DFT results

According to PET-OMat-S+D3(BJ) (machine-learned potential), HfSn2SSe5 (P3m1) (+0.75% uniaxial strain along [1-100]) has a cell volume per atom of 25.0 Å^3/atom.